Within r2SCAN meta-GGA, Rh on Zr's site in monoclinic ZrO2 in P21/c (remark: this charge state isn't settled) is found to have a Bader charge of the Rh atom (defect charge +4) of 1.98 e. Within r2SCAN meta-GGA, substitutional Rh on the Al site (Rh_Al) in luzonite-type Ga3AlAs4 (ordered phase of the alloy) (remark: this charge state isn't settled) is found to have a Bader charge of the Rh atom (defect charge 0) of -0.08 e and a Bader charge of the Rh atom (defect charge -1) of -0.02 e. Within r2SCAN meta-GGA, substitutional Rh on the Ti site (Rh_Ti) in rhombohedral Pb2ZrTiO6 in R3m is found to have a Bader charge of the Rh atom (defect charge +2) of 1.98 e, a Bader charge of the Rh atom (defect charge +1) of 1.88 e, a Bader charge of the Rh atom (defect charge 0) of 1.69 e, a Bader charge of the Rh atom (defect charge -1) of 1.43 e and a Bader charge of the Rh atom (defect charge -3) of 0.66 e.